Computed values

With PET-OMat-S (machine-learned potential), we obtain for Pb2TiVO6 in P4/mmm a softest optical mode frequency at q = 0 (negative if unstable) of -164.3 1/cm. With rigid-ion Morse (force field), we obtain for cubic SrZrO3 in Pm-3m a softest optical mode frequency at q = 0 (negative if unstable) of 93.05 1/cm. Calculations on Ba2Mn2Sb3Bi in I4mm, #107 with GGA-PBE yield a softest optical mode frequency at q = 0 (negative if unstable) of -50.05 1/cm. Calculations on In2AuBi in F-43m, #216 with PET-OMat-S (machine-learned potential) yield a softest optical mode frequency at q = 0 (negative if unstable) of 31.53 1/cm.